Simulation summary

Within r²SCAN+U, YCrO4 (space group I41/a) is found to have a main component Vzz of the EFG tensor at O of 5.22 ×10²¹ V/m², a (Vxx − Vyy)/Vzz at the O site of 0.68, an abs(CQ) for O of 3.23 MHz and a frequency of the uppermost O NQR line of 0.902 MHz.
Ce5AcN6 (space group C2/m) was studied in r²SCAN, where its main component Vzz of the EFG tensor at Ac equals 3.47 ×10²¹ V/m² and its (Vxx − Vyy)/Vzz at the Ac site equals 0.79.
cubic TiNi7 (space group #225) was studied in r²SCAN, where its main component Vzz of the EFG tensor at Ti equals 0.00 ×10²¹ V/m².
Within r²SCAN, tetragonal Ca2Pd3Ga4Al (space group #115) is found to have a main component Vzz of the EFG tensor at Ca of 1.53 ×10²¹ V/m², a (Vxx − Vyy)/Vzz at the Ca site of 0.04, an abs(CQ) for Ca of 1.51 MHz, a frequency of the uppermost Ca NQR line of 0.323 MHz, a main component Vzz of the EFG tensor at Al of -0.65 ×10²¹ V/m² and a (Vxx − Vyy)/Vzz at the Al site of 0.00.